First-principles data

According to DFT (PBE), a (110)-oriented surface of Re2AlB2 in Cmmm (slab thickness = 11.7 Å) has a theoretical VBM–CBM gap of 0.0 eV.
According to PW91, a (11-20)-oriented surface of CdHgZnSe3 in P3m1 (slab thickness = 8.4 Å) has a theoretical VBM–CBM gap of 1.2 eV.